Calculated properties

Crystal	Symmetry	Method	θD from the mean sound velocity [K]
ordered CdS₀.₂₅Se₀.₅Te₀.₂₅	I-4, tetragonal	r2SCAN	182.2